At the DFT (PBE) level, CoPd4Ga [Pnma] shows a mean atomic volume of 14.7 Å³ per atom.
According to revPBE, FeCoNi2 [Pmmm] (on the lattice of FeCoPt2) has an electronic DOS in a window of about ±0.2 eV centered on the Fermi energy of 0.965 states/eV per atom, an average v_F of 2.704 10⁵ m/s, an electron spin polarization in an energy window around E_F of -65.36 % and a largest on-site spin moment of 3.000 μB.
At the DFT (PBEsol) level, Sc2AlN3 [C2/c] (+1.5% biaxial strain in the (100) plane, other dimensions held) shows a calculated minimum direct energy gap of 1.512 eV.
At the PET-OMat-S (machine-learned potential) level, L12 Ni3Fe shows a relative energy vs. the P2/m polymorph of -45.65 meV per atom.
According to rigid-ion Morse (force field), rutile GeO2 [P42/mnm] (+0.8% biaxial strain in the (001) plane) has a strain energy E_s of 1.811 meV per atom and a direction-averaged in-plane stress σ_ip (positive for tension) of 3.797 GPa.
At the GFN1-xTB (tight binding) level, rock-salt vanadium carbide (+0.8% biaxial strain in the (001) plane) shows a wavenumber of the lowest-lying optical phonon at the Brillouin zone centre (negative if imaginary) of 409.8 1/cm.
At the PBE0@PBE level, Ge3Si [R3m] shows a calculated minimum direct energy gap of 1.561 eV.
According to DFT (PBEsol), orthorhombic perovskite calcium ruthenium trioxide (-0.8% uniaxial strain along [100]) has a net magnetic moment μ of 0.23 μB per atom.